Al$_{2}$O$_{6}$Sr$_{3}$ in No. 18; HSE06 hybrid DFT; net magnetic moment μ 0.0 μ_B/atom
AlSbTeZn in No. 31; r²SCAN+rVV10; bulk modulus 54 GPa